Simulation summary

monoclinic hafnium oxide (P2₁/c, no. 14), C_O-S_O pair, charge +1, spin 1/2, on the O site with 3 Hf at a mean 2.08 Å and the O site with 3 Hf at a mean 2.08 Å, about C1 symmetry, nucleus: Hf with 6 O at 2.04 to 2.29 Å and 1 S at 2.62 Å, 3.44 Å from the atom with the most spin / HSE (remark: the isotropic part lacks core polarization) / isotropic hyperfine coupling constant of ¹⁷⁷Hf 38.8 MHz / axial part (A∥ − A_iso)/2 of the ¹⁷⁷Hf hyperfine tensor 4.51 MHz
hafnium silicate (I4₁/amd, no. 141), F_O-Vac_Hf pair, charge 0, spin 1/2, about C1 symmetry, nucleus: Hf with 8 O at 2.11 to 2.27 Å, 4.17 Å from the atom with the most spin / r²SCAN on HSE06 geometries (remark: this charge is never the stable one; the isotropic part lacks core polarization) / isotropic hyperfine coupling constant of ¹⁷⁷Hf -1.43 MHz / axial part (A∥ − A_iso)/2 of the ¹⁷⁷Hf hyperfine tensor 0.16 MHz
ordered Hf₀.₅Zr₀.₅O₂ (Pc, no. 7), F_O-W_Hf pair, polar orthorhombic phase, Hf and Zr in alternate (001) planes, charge +1, spin 1, on the O site with 2 Hf and 1 Zr at a mean 2.11 Å, about C1 symmetry, nucleus: Hf with 7 O at 2.05 to 2.26 Å, 3.48 Å from the atom with the most spin / HSE (remark: hardly checked against measurements for such a metal; the isotropic part lacks core polarization) / isotropic hyperfine coupling constant of ¹⁷⁷Hf 6.78 MHz / axial part (A∥ − A_iso)/2 of the ¹⁷⁷Hf hyperfine tensor 0.34 MHz